r²SCAN run on Sc2SiO4(CO3) [P-1] finished: E_f = -3.0 eV/atom
r²SCAN run on HfZrRh4Zn2 [P4/mmm] finished: E_f = -0.9 eV/atom
r2SCAN+rVV10 run on K3Os(SO2)(CN)4·H2O [P-1] finished: E_f = -0.7 eV/atom
r2SCAN+rVV10 run on KCeMnTe3 [Cmcm] finished: E_f = -1.3 eV/atom
r²SCAN run on HfPt5As [P4/mmm] finished: E_f = -0.8 eV/atom
r²SCAN run on Pd9Zn2Bi [P4/mmm] finished: E_f = -0.3 eV/atom
r²SCAN run on YPt2 [Fd-3m] finished: E_f = -1.2 eV/atom
r2SCAN+rVV10 run on KLi2LaSb2 [P-3m1] finished: E_f = -1.0 eV/atom
r2SCAN+rVV10 run on LiCeBiS4 [Imma] finished: E_f = -1.3 eV/atom
r²SCAN run on MgZn6Ga8 [R-3] finished: E_f = 0.1 eV/atom
r2SCAN+rVV10 run on calcium chloride hydroxide (Ca(OH)Cl) [P3m1] finished: E_f = -2.4 eV/atom
r²SCAN run on WFePt6 [C2/m] finished: E_f = -0.3 eV/atom